PBEsol + defect scattering theory gives Cu on Nb's site in Nb in Im-3m a specific residual resistivity (dilute limit) of 3.57 μΩ cm per at.%.

r2SCAN gives the H interstitial (H_i) in 2H-MoS2 (2H polytype, at the measured lattice, charge +1, C3v symmetry, local vibrational mode: the highest of 2, mainly a stretch of S-H) a KE(defect H)/KE(mode) of 0.97, a modal KE fraction (S neighbour, 1.36 Å from defect H) of 0.03 and an angle of the mode eigenvector to the crystallographic c axis at the defect's hydrogen atom of 0 deg.

HSE06 gives the Fe interstitial (Fe_i) in β-Si3N4 in P63/m, #176 (total magnetic moment 3 μB for q = -1 and 2 μB for q = -2, metastable configuration at q = -1) a transition level ε(-/2-) measured from the VBM of 4.38 eV and a transition level ε(-/2-) measured down from the CBM of 1.39 eV.

r2SCAN+rVV10 predicts that one H2O molecule in low-density SiO2 glass (saddle-point configuration at one amorphous cell's bottleneck, nearest atom 3.04 Å from the bottleneck center in the gas-free matrix, minimum penetrant–matrix distance H–O 2.51 Å) (remark: the glass is a bond-switching model; one of the path's saddles is unconfirmed, so the barrier may be too low; a lower path may be missing) has a 7th highest harmonic eigenfrequency of the guest with the glass immobilised of 80 1/cm.

RPBE//rev-vdW-DF2 gives the reaction AlH(Cp)* → AlH* + (Cp)* on Al-terminated Al3Ti(110) (remark: this method puts whole depositions too far uphill) a ΔE of reaction with adsorbates at infinite separation of 0.40 eV.

r2SCAN + Landauer transport gives Si at the Σ11 (113)[1-10] STGB of Cu (fcc) (solute in place of Cu, solute density per area 1.18 nm⁻²) (remark: this method missed its lab check on pure metals' clean boundaries; may not be converged) a solute-induced increase in specific grain boundary resistance of 0.0571 fΩ m², a RA product of 0.122 fΩ m², a R̄ of 12.2 % and an area-normalised Landauer conductance, G/A of 0.9961 ×10¹⁵ S/m².

DD-PBE0 predicts that O2 as a molecular interstitial in an amorphous InGaZnO4 model obtained by cooling at 270 K ps⁻¹ (site beside a cavity, triplet O2 when q = 0, no metal–O bond at either end, n-type limit with EF at the CBM, vs. O2 gas) (remark: a learned potential made the glass; not checked against measurements, and a related check on crystals missed; without dispersion; one site in one model) has a formation energy in charge state 0 of 0.83 eV.

r2SCAN on r2SCAN+rVV10 geometries predicts that the reaction Si-O + H2 → Si-H + H-O of one molecule with one Si-O bond in amorphous HfSiO4 (at one 1.65 Å bond picked as typical, with the attacked Si bonded to 4 O, and the leaving O to 1 Si and 2 Hf at angles of 95° and 127° to the bond) (remark: not checked against measurements; a learned potential made the glass; the search is unsure in glasses with a metal) has an encounter complex energy relative to the infinitely separated molecule and glass of 0.03 eV.

transition-state theory on r2SCAN+rVV10 predicts that the reaction Ru(EtCp)2 → C14H17Ru* + H* (by C-H scission; Ru(EtCp)2 = bis(ethylcyclopentadienyl)ruthenium) at a full inhibitor layer of butylamine (bound by BuNH2 → C4H10N* + ½ H2; 2.5 per nm²) on bare ruthenium(0001) (surface cell area 1.57 nm², p = 10 Pa) (remark: not checked against measurements; an unconfirmed saddle; with estimated vibrations) has an Arrhenius parameter Ea for the rate constant from the adsorbed state at 250 °C of 0.71 eV, a log₁₀ of the Arrhenius prefactor for the surface reaction starting from the adsorbed state, in s⁻¹, at 250 °C of 12.8, a log k (base 10, k in s⁻¹) for the surface reaction from the adsorbed state at 250 °C of 6.0, a log10(k_rev/s⁻¹) at 250 °C of 5.3 and a log10 of the reactive sticking coefficient at 250 °C of -4.6.

r2SCAN predicts that O on C's site at the extrinsic stacking fault on (111) in SiC in F-43m, #216 (net charge 0 e) (remark: not checked against measurements; a lower structure may be missing) has a segregation energy at the site closest to the fault plane (negative = bound) of 0.488 eV, a segregation energy at the lowest-energy site near the fault (negative = bound) of 0.333 eV and a change in fault energy per 1% of sites, estimated for a dilute random solid solution of 35.9 mJ/m².

transition-state theory on HSE06-D3(BJ)//r2SCAN+rVV10 predicts that the reaction [C4H4N]* + MoCl5 → Cl* + [C4H4N]MoCl4 at a full inhibitor layer of pyrrole (bound by pyrrole + OH* → C4H4N* + H2O; 2.7 per nm²), less one molecule per cell, on amorphous Al2O3 with 7.2 OH per nm² (1.11 nm² cell, gas at 10 Pa) (remark: not checked against measurements; from a constrained structure, not a true saddle; one patch of a glass that a learned potential made; the slab has a lower form; with estimated vibrations) has a log10 of the reactive sticking coefficient at 400 °C of 0.0.

r2SCAN+rVV10//rev-vdW-DF2 gives the ZrSi2 (010) surface in Cmcm, #63 (outer planes as cut: Zr/Si2/Zr/Si at depths of 0.0/2.1/4.3/5.0 Å, axes: 3.7 × 14.8 × 3.7 Å) (remark: not checked against measurements) an E_vac − EF of 3.73 eV. Experimentally, ZrSi2 (Cmcm) has a work function of 3.95 eV.